Compound	Case	Method	Remark	Lowest unoccupied energy level of the slab relative to vacuum after the reaction step and removal of any gaseous product [eV]
Si(111), with one Cl on each top Si atom	etch step (*Si)3SiCl + MeOH(g) → (*Si)3Si(OCH3) + HCl(g) (MeOH replacing Cl), 1.15 nm² cell	r2SCAN+rVV10	its k-points omit Γ, so the gap may be too wide	-4.42